{"compound": "ordered ZrNCl0.5Br0.5", "space_group": "R3m", "system": "2D sheet, 1-layer", "method": "LDA", "cleavage energy Ecl [J/m²]": 0.2}
{"compound": "Al2PAs", "space_group": "P3m1", "method": "LDA", "lattice parameter a [angstrom]": 3.912, "c lattice constant [angstrom]": 19.14}
{"compound": "tungsten dioxide", "space_group": "Fddd", "method": "LDA", "electronic DOS in a window of about ±0.4 eV centered on the Fermi energy [states/eV per atom]": 0.278}
{"compound": "K6Cl5Br", "space_group": "P2/m", "system": "(110)-oriented surface, thickness t = 7.9 Å", "method": "HSE06", "calculated Eg (direct) [eV]": 4.524}
{"compound": "YSc2N3", "space_group": "Immm", "system": "(010)-oriented surface, thickness t = 9.4 Å", "method": "HSE06", "electron affinity [eV]": 2.7}
{"compound": "YTiZr2", "space_group": "P3m1", "system": "lutetium replacing zirconium (site 2 of 6), dopant: Lu, 4.17%", "method": "PBE", "electronic DOS in a window of about ±0.4 eV centered on the Fermi energy [states/eV per atom]": 1.314}
{"compound": "TaNb2BiO10", "space_group": "Amm2", "system": "neutral oxygen vacancy (site 2 of 6), calculated in a cell of 28 atoms", "method": "PBE0@PBE", "calculated widest band gap in the vicinity of the Fermi level [eV]": 3.626, "calculated occupied-unoccupied gap [eV]": 3.626}
{"compound": "TaPbSe2", "space_group": "P-6m2", "system": "tungsten replacing tantalum, dopant: W, 25%", "method": "MS2", "remark": "doubtful", "electronic DOS in a window of about ±0.4 eV centered on the Fermi energy [states/eV per atom]": 0.239}
{"compound": "ordered W0.25Mo0.75SSe", "space_group": "Cm", "system": "neutral selenium vacancy (site 4 of 4), vs. pure elements, 24 atoms/cell", "method": "PBE+D3(BJ)", "E_f [eV]": 3.1}
{"compound": "BeZnO2", "space_group": "I-42d", "method": "HSE06@PBE", "calculated E_gap [eV]": 4.6}
{"compound": "AlGa3N4", "space_group": "P3m1", "system": "neutral Ga vacancy (site 2 of 3), 32-atom cell", "method": "PBEsol", "remark": "doubtful: the moment doesn't fit the electron count, so bands are partly filled on this k-mesh", "net spin magnetization integrated over the cell [Bohr magnetons]": 2.757, "max. atomic spin moment ms [Bohr magnetons]": 0.467}
{"compound": "TiCu6Ni", "space_group": "Pmm2", "method": "r2SCAN", "electronic DOS in a window of about ±0.4 eV centered on the Fermi energy [states/eV per atom]": 0.645}